Calculated properties

At the r²SCAN+U level, the (10-4) surface of V9O17 (space group P-1) (on: anion) (remark: with the NH3 split) shows an adsorption energy of NH3 on an anion of 1.65 eV.